Calculated properties

LDA gives HfN (P63/mmc) (started as P63/mmc) a DOS within ~0.2 eV of EF of 0.242 states/eV per atom and an avg. Fermi velocity vF of 7.253 10⁵ m/s. RPBE gives Sr2HfRuO6 (I4/m) ((100)-plane biaxial strain: +2%, cell clamped out of plane) a DOS within ~0.2 eV of EF of 0.304 states/eV per atom, a spin polarization P close to the Fermi level of -99.54 %, a maximum atom-resolved spin moment of 1.381 μ_B, a strain energy of 11.60 meV/atom and an average in-plane normal stress (+ tensile, − compressive) of 6.521 GPa. LDA gives Nb4VN5 (P-6m2) (ε_biax = +2% in the (0001) plane) a DOS within ~0.2 eV of EF of 0.166 states/eV per atom, a strain energy of 18.86 meV/atom and an average in-plane normal stress (+ tensile, − compressive) of 14.61 GPa. PBE predicts that RuFe (Cmmm) has a DOS within ~0.2 eV of EF of 1.282 states/eV per atom, an avg. Fermi velocity vF of 3.885 10⁵ m/s, a spin polarization P close to the Fermi level of -2.70 % and a maximum atom-resolved spin moment of 2.472 μ_B. PBE gives Ga4Sb3P (P-43m) (remark: doubtful) a DOS within ~0.2 eV of EF of 0.021 states/eV per atom. PBEsol predicts that C15 CaRh2 (under 2.5 GPa) has a DOS within ~0.2 eV of EF of 1.035 states/eV per atom. PBE gives Na2CoRuO4 (C2/m) a DOS within ~0.2 eV of EF of 0.574 states/eV per atom, a spin polarization P close to the Fermi level of -73.05 % and a maximum atom-resolved spin moment of 2.576 μ_B. r2SCAN+D3(BJ) gives Li2CuBi (Fm-3m) (at 12 GPa) a DOS within ~0.2 eV of EF of 0.267 states/eV per atom and an avg. Fermi velocity vF of 8.163 10⁵ m/s. PBE+D3+SOC gives InGaAs2 (R-3m) (ε_biax = +1.6% in the (0001) plane) a DOS within ~0.2 eV of EF of 0.547 states/eV per atom and an avg. Fermi velocity vF of 7.581 10⁵ m/s. SCAN predicts that TaNb3N4 (C2/m) has a DOS within ~0.2 eV of EF of 0.361 states/eV per atom. SCAN predicts that C15 CaPt2 (Fd-3m) has a DOS within ~0.2 eV of EF of 0.672 states/eV per atom. LDA gives a sheet of Cd2SeTe a DOS within ~0.2 eV of EF of 0.212 states/eV per atom. PW91 predicts that HfCoGa5 (P4/mmm) (-0.5% biaxial strain in the (001) plane) has a DOS within ~0.2 eV of EF of 0.383 states/eV per atom. PBEsol predicts that ZrTiH2 (Pmmm) has a DOS within ~0.2 eV of EF of 0.579 states/eV per atom and an avg. Fermi velocity vF of 2.908 10⁵ m/s. WC predicts that Mn3Ir (P6_3/mmc) (uniaxial strain ∥ [1-100]: +1.5%) has a DOS within ~0.2 eV of EF of 1.096 states/eV per atom. WC predicts that δ-TiH2 (ε_biax = -2.25% in the (110) plane) has a DOS within ~0.2 eV of EF of 0.451 states/eV per atom.